1. the reaction NH2NH* → NH2N* + H* on Rh(100): optB88-vdW//rev-vdW-DF2 (remark: the same calculation in rev-vdW-DF2 missed its lab check) activation energy (Ea) relative to the adsorbed reactant state 1.09 eV
2. ruthenium (P63/mmc), ordered alloy with tin at a site fraction x = 1/16 on the ruthenium sublattice, neutral Ru15Sn cell of symmetry P-6m2, in tension along [0001], other stresses relaxed: r²SCAN (remark: run without spin, though a magnetic state lies lower at the highest stress) length of the most stretched Ru–Ru bond at 0% tensile strain 2.647 Å, length of the most stretched Ru–Ru bond at 1% tensile strain 2.662 Å, length of the most stretched Ru–Ru bond at 2.5% tensile strain 2.685 Å, length of the most stretched Ru–Ru bond at 5% tensile strain 2.726 Å, length of the most stretched Ru–Ru bond at 7.5% tensile strain 2.779 Å, length of the most stretched Ru–Ru bond at 8.8% tensile strain 2.828 Å
3. platinum dialuminide (Fm-3m), randomly distributed Pt vacancies, 5.8 per 100 lattice sites, or 17% of the Pt sites, atoms at rest, averaged over directions: LDA + Kubo-Greenwood on PBEsol geometries (remark: spin-orbit coupling, which is left out, would probably raise it) residual resistivity ρ0 26.9 micro-ohm cm, ρ_res/c (c = defect concentration) 4.6 μΩ cm per % of sites
4. reaction AlH(MeCp)* → AlH* + (MeCp)* on Al-terminated D023-ZrAl3(110): harmonic transition-state theory on r2SCAN+rVV10//rev-vdW-DF2 (remark: the same calculation in rev-vdW-DF2 missed its lab check on barriers) log10 kf(200 °C) in s⁻¹ 6.7, log10 kf(300 °C) in s⁻¹ 7.8, log10 kf(400 °C) in s⁻¹ 8.6, log10 of the reverse rate constant in s⁻¹ at 300 °C, per site at unit coverages 8.9
5. aqueous-phase conversion of [Ir(H2O)6]³⁺ to [Ir(C5H7O2)(H2O)4]²⁺ by uptake of C5H7O2⁻ and loss of 2 H2O, ligand, in any protonation state: acetylacetonate: ωB97M-V/C-PCM//B3LYP-D4 with no outer waters (remark: the same calculation in ωB97M-V/SMD missed its lab check) log10 of the stability constant at 25 °C 39.0
6. zinc-blende boron arsenide, Si_B-V_B complex, charge -2, atom: Si with 4 As at 2.26 to 2.30 Å, part of the defect: r2SCAN ΔSCF (remark: such values missed their lab check; one k-point can split like atoms by about 0.3 eV; the frozen core may make Si's shifts 10 to 20% too large) Si 2p core-level binding energy shift relative to substitutional Si on the B site in charge state +1 -1.39 eV, initial-state Si 2p binding-energy shift with respect to the Si_B defect with charge +1 -1.35 eV, core-hole screening contribution to the Si 2p binding-energy shift with respect to substitutional Si_B with charge +1 -0.04 eV
7. polar-face SiO2/4H-SiC structure with one C atom near the interface replaced by N, 6.4 Å into the 4H-SiC from interface 1, the Si face, (0001), of 4H-SiC against SiO2, at a site bonded to 4 Si, Fermi level at the VBM of 4H-SiC, against N2 molecules and graphite: HISS (remark: one site in one model; not checked against measurements) formation energy (q = +1) -2.96 eV
8. hydroxylated (111)-oriented slab of bixbyite In2O3 with 3.4 bridged OH groups per nm², O atom (bonded to C, and to In of the surface) of intact adsorbed HCOOH, coverage 0.56 per nm²: HSE06 ΔSCF on r2SCAN+rVV10 geometries (remark: at best metastable, as a reacted form is lower) O 1s binding energy (referenced to the vacuum level of the adsorbate-free surface, calibrated to one measured line) 535.03 eV, XPS chemical shift of O 1s from the substrate component 1.21 eV
9. Si(CH3)(NH2)2–NHSiH3 + H2O (aqueous Si–N cleavage assisted by NH3, SiCN cluster model), 3 further explicit waters, etchant at 1 mol/L, associative path: LC-ωPBE-D3(BJ)/SMD//B3LYP-D4 (remark: this method missed its lab check; in ωB97M-V/SMD it lies below a neighboring minimum, so is no barrier from that side) Gibbs free energy difference ΔG at 25 °C of transition state 1 (Si-O formation accompanied by H transfer) with respect to the sum of the isolated reactants 74.1 kJ/mol, ΔG‡(TS2, H transfer) measured from the separated reactants at 25 °C 73.8 kJ/mol, G_rel of the 3rd TS (H transfer, T = 25 °C, zero at separated reactants) 39.6 kJ/mol, Gibbs free energy of the fourth transition state (H transfer) relative to the separated reactants at 25 °C 34.7 kJ/mol, Gibbs energy at 25 °C of the fifth transition state, in which the silicon–nitrogen bond breaks, measured from the separate reactants 21.7 kJ/mol
10. alpha-quartz SiO2 (P3221), Zr on Si's site next to interstitial Li, charge 0, spin 1/2, about C2 symmetry: r2SCAN on HSE06 geometries N↑ − N↓ summed over all Li atoms 0.01 electrons, N↑ − N↓ summed over all O atoms 0.31 electrons, N↑ − N↓ summed over all Si atoms 0.02 electrons, N↑ − N↓ summed over all Zr atoms 0.66 electrons
11. a-GaZnO (Ga:Zn = 2:1), O atom (of a hydroxyl; neighbours Ga at 1.86 Å (which has 4 O), Ga at 2.00 Å (5 O); H at 0.979 Å; 0.98 Å from the defect) at interstitial H (charge -1; as a hydroxyl; nearest metals Ga at 2.4 Å, Ga at 2.6 Å, Ga at 2.9 Å, Zn at 3.0 Å and Ga at 3.1 Å): LAK ΔSCF on r2SCAN geometries (remark: a learned potential made the glass; metals trap two of the electrons; without the cell's charged background, about 0.2 eV higher per unit of positive charge) O 1s core-level binding energy shift relative to the O average in the defect-free film 1.75 eV
12. atomic hydrogen adsorbed on the Ir(211) surface with 1.6 preadsorbed acetylacetonate ligands per nm², 1.82 nm² cell, acac: acetylacetonate: rev-vdW-DF2 (remark: this method missed its lab check on clean surfaces; the layer has a lower arrangement that the search missed; the search may have missed a lower arrangement of the layer) energy of formation from H2(g) -0.74 eV
13. sphalerite-type GaN with Be and Zr occupying 25% and 25% of the cation sublattice, respectively, stress-free, one quasi-random Ga24Be12Zr12N48 cell: r²SCAN (remark: not checked against measurements) relative energy with respect to the wurtzite phase 85.1 meV per formula unit
14. reaction AlH3(N(CH3)3)* → AlH2(N(CH3)3)* + H* on Al-terminated RuAl(100) precovered with 2.5 (EtCp) per nm², 1.61 nm² cell: optB88-vdW//rev-vdW-DF2 (remark: the same calculation in rev-vdW-DF2 missed its lab check on clean surfaces' barriers; the layer rearranges into a higher form than its reference, and a lower one may exist; the search may have missed a lower arrangement of the layer; any barrier to entering the layer is left out) transition-state energy relative to the gas-phase reactant -0.15 eV
15. amorphous In-Ga-Zn-O (In:Ga:Zn = 1:1:2), Zn atom (bonded to 4 O; 3.31 Å from the defect) at an O vacancy with one H 3.1 Å away (charge -1; as H on metal; the missing O was bonded to 1 In, 1 Ga and 2 Zn; the metals nearest to the vacant site are In at 1.7 Å, In at 2.1 Å, Zn at 2.2 Å, Ga at 2.7 Å and Zn at 3.2 Å): r²SCAN (remark: such values missed their lab check; a learned potential made the glass; metals trap two of the electrons, and in HSE06 such forms are almost never as stable as charge +1; includes a lasting rearrangement of the glass) ⁶⁷Zn quadrupolar coupling constant C_Q 17.6 MHz, quadrupolar asymmetry parameter ηQ 0.51
16. zirconium nitride (Fm-3m), migration of the Cd interstitial: r²SCAN Bader atomic charge of cadmium in the transition-state configuration 0.51 e, transition-state cadmium magnetic moment 0 Bohr magnetons, saddle-point relaxation volume 28.7 Å^3, shortest Cd–N separation in the transition-state geometry 2.00 Å, shortest Cd–Zr separation in the transition-state geometry 2.36 Å